Computed values

r2SCAN meta-GGA predicts that a Cd atom occupying an Al lattice site in beta-aluminum titanate (Cmcm) (1 of 12 replaced) has an a-axis lattice constant of 3.607 Å, a b-axis lattice constant of 9.461 Å, a c of 9.848 Å, a doped-site bond distance d$_{avg}$, averaged over the 6 nearest neighbours of 2.177 Å and a ΔV$_{atom}$/V$_{atom}$ of 3.468 %.

optB88-vdW gives a (11-20) slab of trigonal TaTiC (P3m1) (4.6 Å thick film) (remark: doubtful: it includes the strain energy of another functional's geometry) a γ$_{surf}$ of 3.2 J/m^2.

r2SCAN meta-GGA predicts that cubic FeAc$_2$LiO$_6$ (Fm-3m) (remark: not the ground state) has a calculated max. energy gap near E$_F$ of 1.159 eV and a calculated occupied-unoccupied gap of 1.159 eV.

vdW-DF predicts that a (11-20) slab of hexagonal AuLaAs (P6$_3$/mmc) (6.6 Å thick film) has a calculated E$_g$ of 0.0 eV.

PBEsol+SOC gives a (11-20) slab of hexagonal Ga$_2$Gd (P6/mmm) (6.3 Å thick film) a work function φ of 4.1 eV.

DFT-LDA gives a (0001) slab of hcp barium (P6$_3$/mmc) (7.1 Å thick film) a γ$_{surf}$ of 0.4 J/m^2.

r2SCAN meta-GGA gives a (11-20) slab of hexagonal SnNi (P6$_3$/mmc) (13.7 Å thick film) a mean NN distance of 2.546 Å, a distance between the top and bottom atomic planes of the slab of 11.77 Å and a minimum interatomic distance of 2.521 Å.

HSEsol predicts that a (10-10) slab of hexagonal Ga$_6$LaCa$_2$ (P6/mmm) (6.4 Å thick film) has a calculated E$_g$ of 0.0 eV.

HSE06 hybrid DFT predicts that cubic W$_2$NbTa (F-43m) has a density of electronic states g(E) within roughly 0.4 eV on either side of the Fermi level of 0.608 states/eV per atom.

r2SCAN+SOC predicts that the (10-10) surface of Ti6SnSb2 (P-62m) (12.4 Å film) has a density of electronic states g(E) within roughly 0.2 eV on either side of the Fermi level of 1.079 states/eV per atom.

DFT-LDA predicts that a (11-20)-oriented slab of CuKTe (approximately 11 Å thick, indexed in the unit cell of the ordered structure) has a conduction band minimum below the vacuum level of 2.6 eV.

HSE06 hybrid DFT predicts that a sheet of MnS2 (P63mc) (1 layer) has a highest spin moment of any atom of 3.337 μB.

SG4 predicts that Ag substituting for Pt in PtCu3 (Pm-3m) (1 in 8) has a density of electronic states g(E) within roughly 0.4 eV on either side of the Fermi level of 0.413 states/eV per atom.

SG4 predicts that a (100) slab of tetragonal BiZnSrSb (I4/mmm) (6.7 Å thick film) (remark: doubtful: it includes the strain energy of another functional's geometry) has a γ$_{surf}$ of 0.7 J/m^2.

MACE-MPA-0 (machine-learned potential) gives monoclinic Hg$_8$SeS$_3$Te$_4$ (C2) a polycrystalline transverse sound velocity of 1.339 km/s and a Debye temperature (elastic) of 140.3 K.

DFT-LDA predicts that a (101) slab of tetragonal AlAu$_8$ (I4/mmm) (10.8 Å thick film) has a density of electronic states g(E) within roughly 0.2 eV on either side of the Fermi level of 0.339 states/eV per atom.